near-interface O vacancy in GeO2/Ge(001), 1.9 Å into the amorphous GeO2 from interface 1, total charge 0, reaction: Ge-Ge + H2O → Ge-OH + H-Ge
functional: HISS
remark: one path at one site in one model; may include a change elsewhere in the stack; more than one step, with one saddle converged; not checked against measurements
saddle-point energy relative to the neutral site and H2O at infinite separation: 1.75 eV

O vacancy near the HfO2/SiO2/Si0.75Ge0.25(001) interface (Si0.75Ge0.25 strained to Si), 2.6 Å into the amorphous SiO2 from interface 1, the upper (001) face of Si0.75Ge0.25 against SiO2, total charge 0, reaction: among the atoms of Si-Si + H2O, a step that breaks Si-H and O-H and forms Si-H and O-H
functional: r2SCAN+rVV10
remark: one path at one site in one model; a more direct path may be much lower; not checked against measurements
saddle-point energy relative to the neutral site and H2O at infinite separation: -0.09 eV